Crystal  System  Method  Remark  ¹⁷O NMR quadrupolar coupling parameter C_Q [MHz]
amorphous indium gallium zinc oxide with an atomic ratio of In:Ga:Zn = 2:1:3  O atom (bonded to 1 In and 2 Zn; 3.26 Å from the defect) at an O vacancy holding one H (charge +1; as H on metal; the missing O was bonded to 1 Ga and 2 Zn; nearest metals Ga at 1.8 Å, Zn at 1.9 Å, Zn at 2.1 Å, Zn at 2.9 Å and Ga at 3.3 Å)  HSE06 on r2SCAN geometries  such values missed their lab check; a learned potential made the glass  5.87